DFT results

Formula	System	Method	Remark	Result
bare Al(111)	O atom (in ClMoO2; bonded to Mo, and to Al of the surface; one of 2 alike) of the adsorbed product of the step MoO2Cl2 → MoO2Cl* + Cl*, coverage 0.91 per nm²	PBEsol ΔSCF on r2SCAN+rVV10 geometries	its lab check passed, but had no case like this; not fully relaxed in its magnetic state; the product may have lower forms	O 1s binding energy (referenced to the Fermi level, calibrated to one measured line) 529.98 eV
N_O in a-InGaZnO4	at an O site originally bonded to Ga at 1.88 Å, Ga at 1.96 Å, Zn at 2.08 Å, In at 2.28 Å, Fermi level at the conduction band minimum, against ½N2 and ½O2	HISS	a learned potential made the glass; not checked against measurements, and a related check on crystals missed; a single hole may be bound too weakly; one site in one model	defect formation energy, q = 0 5.02 eV